First-principles data

Calculations on Sc2O(100) [I4_1/amd] with r2SCAN yield a vacuum work function of 2.6 eV.
Calculations on the (01-12) surface of BiSc3Te2 [R-3m] with r2SCAN+rVV10 yield a vacuum work function of 3.9 eV.
Calculations on ThPd(211) [Pnma] with r2SCAN yield a vacuum work function of 3.2 eV.
Calculations on the (112) surface of Co5Pt2 [C2/m] with r2SCAN yield a vacuum work function of 5.1 eV.